Calculations on AgSnP (R3m, rhombohedral) with HSE06 hybrid DFT yield a lowest optical phonon frequency at Γ (imaginary shown as negative) of 58.35 cm^-1.
Calculations on pyrochlore Sc2Si2O7 (Fd-3m) with AM05 yield a lowest optical phonon frequency at Γ (imaginary shown as negative) of -46.32 cm^-1.
Calculations on V3Cr2W7 (Immm, orthorhombic) (+3.6% biaxial strain in the (100) plane) with r2SCAN meta-GGA (remark: without LO-TO splitting) yield a maximum zone-center phonon frequency (no LO-TO splitting) of 300 cm^-1.
Calculations on CaYSn2 (P4/mmm) with DFT-LDA yield an electronic density of states near the Fermi level (within about 0.2 eV) of 0.648 states/eV per atom and an average v_F of 5.936 10⁵ m/s.
Calculations on VTa3 (P4/mmm) with DFT (PBEsol) yield an electronic density of states near the Fermi level (within about 0.2 eV) of 1.535 states/eV per atom, an average v_F of 4.381 10⁵ m/s, an isotropically averaged Drude plasma energy of 8.307 eV, a Drude plasma frequency for light polarized in the basal plane of 8.300 eV, a Drude plasma energy ħω_p along the c axis of 8.321 eV and a direction-averaged ρλ of 4.078 10⁻¹⁶ Ω m².
Calculations on Ca2PdCuAl4 (Amm2, orthorhombic) with DFT (PBEsol) yield a Debye temperature from elastic constants of 403.9 K.
Calculations on WZrSiGe (Pmm2, orthorhombic) with PET-OMAD-S (machine-learned potential) yield an arithmetic mean of the Voigt and Reuss shear moduli of 42.06 GPa, a Hill-averaged Young's modulus of 115.9 GPa, a ν (Hill average) of 0.378, an aggregate compressional wave velocity V_P of 4.789 km s⁻¹, a transverse elastic wave velocity in the polycrystal of 2.122 km s⁻¹ and a Debye temperature from elastic constants of 278.9 K.
Calculations on NbNi6Ga (P-6m2, hexagonal) with DFT-LDA yield an average volume per atom of 11.2 A^3/atom.